First-principles data

[r²SCAN with a full core hole] amorphous In-Ga oxide (In:Ga = 1:2), O atom (neighbours Ga at 1.81 Å (which has 4 O), Ga at 1.95 Å (5 O), In at 2.22 Å (6 O); 2.66 Å from the defect) at an O vacancy (charge 0; the missing O was bonded to 1 In and 3 Ga; nearest metals Ga at 1.6 Å, Ga at 1.7 Å, Ga at 2.3 Å, In at 2.7 Å and Ga at 3.2 Å), 1 eV broadening, energy scale calibrated to ZnO's measured peak (remark: such values missed their lab check; a learned potential made the glass): O K-edge XAS peak position (5th of 5 peaks) = 543.4 eV